{"formula": "oxygen vacancy in amorphous indium–gallium oxide (In:Ga atomic ratio 2:1)", "case": "180-atom supercell, sample 6", "xc": "r2SCAN", "remark": "a learned potential made the glass; not checked against measurements; the RPA puts such levels lower in energy; corrected for the glass's own relaxation", "energy of the conduction band minimum relative to the (+2/0) transition level, between each charge state's most favourable site [eV]": -0.61}
{"formula": "a-InGaO (In:Ga = 1:1)", "case": "O atom (bonded to 3 In and 1 Ga; 3.23 Å from the defect) at an O vacancy (charge +2; the missing O was bonded to 1 In and 2 Ga; nearest metals In at 2.1 Å, Ga at 2.2 Å, Ga at 2.3 Å, Ga at 2.7 Å and Ga at 3.2 Å)", "xc": "LAK on r²SCAN geometries", "remark": "such values missed their lab check; a learned potential made the glass; includes a lasting rearrangement of the glass; the sign means little, as η is near 1", "C_Q(¹⁷O) [MHz]": 1.98}